Computed values

AgCd₂GaS₄ in I4̄2m, (100) slab, slab thickness = 14.4 Å
functional: r2SCAN
valence band maximum below the vacuum level: 6.52 eV

AgZn₂BO₄ in I4̄2m, (100) slab, slab thickness = 4.7 Å
functional: r2SCAN
valence band maximum below the vacuum level: 6.48 eV

Mg₂CdS₂Se in Cmc2₁, (010) slab, slab thickness = 7.1 Å
functional: r2SCAN
valence band maximum below the vacuum level: 6.47 eV

RbUAuSe3 in Cmcm, (110) surface, 4.0 Å film
functional: r2SCAN
valence band maximum below the vacuum level: 4.40 eV

NaLiBe₂As₂ in P3̄m1, (112̄0) slab, slab thickness = 7.6 Å
functional: PBEsol
valence band maximum below the vacuum level: 4.52 eV

Y₂ScIn₃Se₆ in C2/m, (010) slab, slab thickness = 12.0 Å
functional: LDA
valence band maximum below the vacuum level: 4.17 eV

Cs4KH5, (11-20) film, about 9 Å thick (on the ordered crystal's own axes)
functional: HSEsol
valence band maximum below the vacuum level: 3.56 eV

RbAgGaF₆ in C2, (100) slab, slab thickness = 11.5 Å
functional: PBEsol
valence band maximum below the vacuum level: 7.18 eV

Sc₃AuO₆ in P1̄, (100) slab, slab thickness = 12.7 Å
functional: LDA
valence band maximum below the vacuum level: 5.93 eV

In3Ga2P4Sb in R3m, (11-20) surface, 6.2 Å film
functional: r2SCAN
valence band maximum below the vacuum level: 5.34 eV

BaMgSi in Pnma, (010) slab, slab thickness = 11.9 Å
functional: PBEsol+D3
valence band maximum below the vacuum level: 2.55 eV

Rb₃AuSn₄ in Pmmn, (100) slab, slab thickness = 17.7 Å
functional: LDA
valence band maximum below the vacuum level: 2.88 eV